We ran r2SCAN meta-GGA on Ca(Al)-C(N) in AlN (aluminium nitride) (charge +4, C1 symmetry, local vibrational mode: the only one, mainly a stretch of N-C) and found that its proportion of the vibrational mode's kinetic energy localised on the carbon of the defect is 0.58, its mode kinetic energy fraction on N at 1.17 Å from the defect's C is 0.42 and its polar angle θ of the displacement relative to c (defect C) is 66 deg. When F(O)-Al(Y) in C-type yttrium sesquioxide (charge +1, C1 symmetry, local vibrational mode: the only one, mainly a stretch of O-Al) is calculated with r2SCAN meta-GGA (remark: may lie within the host's longitudinal optical band), the mode kinetic energy fraction on O at 1.82 Å from the defect's Al is 0.42, the proportion of the vibrational mode's kinetic energy localised on the aluminum of the defect is 0.19 and the fraction of the mode's kinetic energy on a nearby O atom is 0.08. When P(N)-Ca(Ga) in GaN (gallium mononitride) (charge 0, C3v symmetry, local vibrational mode: the 2nd highest of 2, mainly a stretch of Ca-P, in a phonon gap) is calculated with r2SCAN meta-GGA, the proportion of the vibrational mode's kinetic energy localised on the phosphorus of the defect is 0.58, the mode KE fraction on one Ca (2.59 Å from defect P) is 0.24, the largest single-atom fractional contribution to the mode kinetic energy among the 3 Ga neighbors 2.21 Å away from the P of the defect is 0.04, the mode KE fraction on one Ga at 2.21 Å from defect P (2nd highest of 3 values) is 0.04, the fraction of the mode's kinetic energy on a Ga atom 2.21 Å from the defect's P atom (3rd largest fraction among 3 such atoms) is 0.04 and the polar angle θ of the displacement relative to c (defect P) is 0 deg. When V(Si)-P(Si) in 3C-carborundum (3C polytype, charge -1, Cs symmetry, local vibrational mode: the 3rd highest of 3, mostly of atoms other than the defect's P, in a phonon gap) is calculated with r2SCAN meta-GGA, the mode KE fraction on one C (1.85 Å from defect P) is 0.58 and the proportion of the vibrational mode's kinetic energy localised on the phosphorus of the defect is 0.07.